When the N-vacancy pair (N_O–v_O) in C-type yttrium sesquioxide (C1-symmetric defect with net charge 0) is calculated with RPBE at r2SCAN's lattice, the mean N–Y distance (defect N to 4 Y neighbours) is 2.244 Å.